{"formula": "R3m NiS(11-20) deposited on P-3m1 CaCd2As2(0001)", "xc": "r²SCAN+rVV10", "remark": "this method failed a lab check: work of separation", "separation work [J/m²]": 0.74}